DFT results

Compound, Symmetry, System, Method, Result, lab value
orthorhombic cobalt manganese arsenide (CoMnAs2), Pmn2_1, pressurized to 4 GPa, LDA, magnetic moment per atom 0.26 μB per atom, -
trigonal Mg3Zn3S5Se, P3m1, uniaxial [11-20] strain of -1.5%, HSE06@PBE, calculated minimum vertical band gap 2.818 eV, -
tetragonal iridium zinc boride (Ir2ZnB2), I4/mmm, -2.4% isotropic strain within the (001) plane, PET-OMAD-S+D3(BJ) (machine-learned potential), E_strained − E_unstrained 11.82 meV per atom; avg. in-plane stress (+ = tension) -7.367 GPa, -
Hf2VSe6, -, "sheet, +1.2% biaxial strain in its plane", GGA-PBEsol, calculated band-gap energy 0.00 eV, -
alpha-CsCl, -, -, GW (G0W0 from LDA), calculated minimum vertical band gap 7.856 eV, "band gap = 8.4 eV (approximate, exciton absorption not clearly separated, optical absorption)"
tetragonal gold titanium molybdenum oxide (Au2TiMoO6), P4/mmm, -, GGA-PBE, calculated density 8.685 g/cc; ⟨dNN⟩ 2.068 Å; lattice parameter along the a axis 3.917 Å; length of lattice vector c 7.898 Å; average nearest-neighbor distance at the 12-coordinate Au site 2.788 Å, -
trigonal GeHfO4, P321, -, HSE03, calculated minimum vertical band gap 5.446 eV, -
monoclinic scandium aluminum nitride (ScAl2N3), Cm, uniaxial [100] strain of +1.2%, SevenNet-0 (machine-learned potential), cell volume per atom 11.9 Å^3/atom, -